DFT results

hybrid DFT (HSE06) run on α-Al2O3 (R-3c), Ge on Al's site next to Ge on Al's site, charge -1, spin 1/2, about C1 symmetry, nucleus: O with 3 Al at 1.85 to 1.98 Å and 1 Ge at 2.14 Å, 2.14 Å from the atom with the most spin (remark: this charge is never the stable one) finished: site-projected net spin of p character (PAW sphere) = 0.037 electrons
hybrid DFT (HSE06) run on monoclinic ZrO2 (P21/c), Mn on Zr's site, charge +2, spin 1/2, about C1 symmetry, nucleus: O with 1 Mn at 2.00 Å and 3 Zr at 2.21 to 2.64 Å, 2.0 Å from the atom with the most spin (remark: the ground state is unsure; may be spin-contaminated) finished: site-projected net spin of p character (PAW sphere) = -0.077 electrons
hybrid DFT (HSE06) run on h-boron nitride, nearest-neighbor V_N–Si_B pair, at the measured lattice, charge -1, spin 1/2, about C2 symmetry, nucleus: N with 3 B at 1.40 to 1.44 Å, 2.76 Å from the atom with the most spin, mean of 2 alike finished: site-projected net spin of p character (PAW sphere) = 0.009 electrons
hybrid DFT (HSE06) run on rutile GeO2 (P42/mnm), N on O's site next to N on O's site, charge -1, spin 1/2, about C1 symmetry, nucleus: O with 3 Ge at 1.87 to 1.93 Å, 2.68 Å from the atom with the most spin finished: site-projected net spin of p character (PAW sphere) = 0.014 electrons
hybrid DFT (HSE06) run on monoclinic hafnia (P21/c, no. 14), nearest-neighbor N_O–Ca_Hf pair, charge -2, spin 1/2, on the O site with 4 Hf at a mean 2.20 Å, about C1 symmetry, nucleus: O with 2 Hf at 1.96 to 2.04 Å and 1 Ca at 2.21 Å, 2.69 Å from the atom with the most spin finished: site-projected net spin of p character (PAW sphere) = 0.021 electrons
hybrid DFT (HSE06) run on aluminum nitride (AlN), nearest-neighbor Ge_Al–Ge_Al pair, charge -1, spin 1/2, about Cs symmetry, nucleus: N with 3 Al at 1.86 to 1.89 Å and 1 Ge at 2.03 Å, 4.34 Å from the atom with the most spin, mean of 2 alike (remark: this charge is never the stable one) finished: site-projected net spin of p character (PAW sphere) = 0.024 electrons
hybrid DFT (HSE06) run on β-gallium(III) oxide, nearest-neighbor Ti_Ga–Ge_Ga pair, charge +1, spin 1/2, on the Ga site with 4 O at a mean 1.84 Å and the Ga site with 6 O at a mean 2.00 Å, about C1 symmetry, nucleus: O with 2 Ga at 1.82 to 1.94 Å and 1 Ti at 2.00 Å, 2.0 Å from the atom with the most spin finished: site-projected net spin of p character (PAW sphere) = -0.002 electrons
hybrid DFT (HSE06) run on magnesium oxide (MgO), nearest-neighbor N_O–N_O pair, charge +3, spin 1/2, about C2v symmetry, nucleus: N with 1 N at 1.19 Å and 4 Mg at 1.98 to 2.51 Å, part of the defect, 1.19 Å from the atom with the most spin finished: site-projected net spin of p character (PAW sphere) = 0.278 electrons